Crystal, System, Method, Remark, Result
α-cristobalite SiO2(101) at a hydroxyl coverage of 4.9 nm⁻² (one OH per silanol Si), "reaction O-SiHCl2* + H → O-SiHCl* + HCl (ligand's removal by a hydrogen atom; following O-H* + SiHCl3 → O-SiHCl2* + HCl; the grafted Si is bonded to one O of the surface), simulation box cross-sectional area: 1.63 nm2", HSE06-D3(BJ)//r2SCAN+rVV10, not checked against measurements, "forward barrier from the adsorbed state 0.72 eV; transition-state energy relative to the separated reactants 0.70 eV; ΔE‡_rev (adsorbed products → TS) 0.71 eV; overall activation energy (maximum energy increase from any state to any later state, including desorption) 0.72 eV"
surface reaction NH3* → NH2* + H* over Rh(111) in the presence of 1.9 adsorbed acac groups per nm², "1.57 nm² cell, acac: acetylacetonate", r2SCAN+rVV10//rev-vdW-DF2, the same calculation in rev-vdW-DF2 missed its lab check on clean surfaces' barriers; any barrier to entering the layer is left out; the slab's lower magnetic state isn't used, transition-state energy referenced to the vapour-phase reactant 0.16 eV
low-density amorphous InGaZnO4 (4.75 g/cm³), "In atom (bonded to 5 O; 2.74 Å from the defect) at interstitial H (charge -1; as a hydroxyl; nearest metals In at 2.7 Å, In at 2.8 Å, In at 2.8 Å, Ga at 2.8 Å and Ga at 2.9 Å)", r²SCAN, "such values missed their lab check, which had only other elements; a learned potential made the glass; it may ionize in a larger cell; metals trap two of the electrons, and in HSE06 such forms are almost never as stable as charge +1; includes a lasting rearrangement of the glass", C_Q (e²qQ/h) of ¹¹⁵In -385 MHz; EFG tensor asymmetry 0.52
Si–O bond-breaking step in the wet etching of SiO2 (modeled by the Si(OH)3-OSi(OH)3 cluster) by aqueous HF with acetic acid, "3 more waters included explicitly, 1 mol dm⁻³ etchant with its components already associated, proceeds associatively", PBE0-D3(BJ)/SMD//B3LYP-D4, this method missed its lab check, "G_rel of the reactant complex (RC) at 25 °C, with the infinitely separated reactants set to zero 0.3 kJ/mol; first transition-state free energy referenced to the reactants at infinite separation (silicon–fluorine bond formation, 25 °C) 48.6 kJ/mol; G_rel of the 1st intermediate (adduct, T = 25 °C, referenced to separated reactants) 25.4 kJ/mol; relative Gibbs energy of TS2 (hydrogen transfer, 25 °C, separated reactants as zero) 34.6 kJ/mol; free energy of intermediate 2 (an adduct) with respect to the isolated reactants at 25 °C 31.0 kJ/mol; ΔG(TS3, Si–O cleavage) vs. separated reactants at 25 °C 40.6 kJ/mol"
clean (110)-oriented RuAl surface, "surface Ru atom (bonded to 6 Al and 4 Ru, and to Cl of the adsorbate; 0.1 Å above the adsorbate-free surface's top heavy atom; one of 4 alike) beside intact adsorbed Si2Cl6, at a coverage of 1.00/nm²", r2SCAN ΔSCF on r2SCAN+rVV10 geometries, "its lab check passed, but had no case like this; its calibration, in a metal, may not carry over; at best metastable, as a reacted form is lower", Fermi-referenced Ru 3d5/2 XPS binding energy calibrated to a single measured peak 278.69 eV
reaction Ti(CH3NCH2)(N(CH3)2)3* → Ti(N(CH3)2)3* + CH3NCH2* on Si-terminated TiSi(210) (axes b < c < a), -, optB88-vdW//rev-vdW-DF2, "the same calculation in rev-vdW-DF2 missed its lab check; the barrier may be too low, as DFT didn't follow the whole path", forward activation barrier from the adsorbed reactant 0.52 eV
the aqueous half-reaction [VO2Cl2(OH)]²⁻ + H⁺ + e⁻ ⇌ [VOCl2(OH)2]²⁻, -, PBE0-D3(BJ)/SMD//B3LYP-D4 with no outer waters, the same calculation in ωB97M-V/SMD missed its lab check; the method's mean absolute error on like measurements is 0.38 V, standard reduction potential E° versus the standard hydrogen electrode 0.84 V
gaseous Co(C15H21Si) (C15H21Si has SMILES CC1=C(C)C(C[Si](C)(C)c2ccc[cH-]2)=C1C), "from the crystal with space group P-1, 4 formula units per primitive cell", rev-vdW-DF2, -, total dipole moment μ_tot 1.33 D; mean distance between bonded cobalt and carbon atoms 2.011 Å